DFT results

r2SCAN+rVV10 predicts that NaCaBiBr₆ (#163) has a formation energy from the elements of -1.5 eV/atom.

r2SCAN predicts that Sc₆RuGa₅ (#65) (remark: metallic, and in good metals electrons carry most of the heat) has a K/G of 1.96, a speed of sound (longitudinal) of 5.42 km s⁻¹, a shear-wave speed cs of 2.98 km s⁻¹, an average sound velocity of 3.33 km s⁻¹, a Debye temperature of 377 K and a minimum lattice thermal conductivity κ_min of 0.92 W/mK.

r2SCAN+U shifted to the HSE06 gap predicts that CrSO₄·3H₂O (#9) has an E_onset (direct absorption, α = 1/μm) of 5.58 eV, a calculated onset energy in excess of the band gap Eg of 1.10 eV, an E_onset (direct absorption, α = 10/μm) of 7.82 eV, an α_direct at λ = 589 nm of 0.00 per μm and an ideal solar conversion efficiency of a 0.5 micron thick PV cell without phonon-assisted absorption of 0.0 %.

HSE06 gives C₄H₂₂Cl₃NdO₁₀ (#2) (remark: 4f levels left out) a calculated VBM–CBM gap of 6.7 eV.